* 3C-SiC (F-43m) with Mn on 3.12% of the C sites (1.5×10²¹ cm⁻³), periodic array of neutral dopants, at the undoped r2SCAN lattice, site symmetry m, no spin-orbit coupling: r²SCAN (remark: not checked against measurements; another form is close in energy, and other methods may prefer it; the valence band edge is ill-defined) shift on doping of the fourth-lowest level into which the valence band edge splits (minority spin) 0.412 eV, spectral weight of the fourth-lowest level into which the valence band edge splits (minority spin) 15 %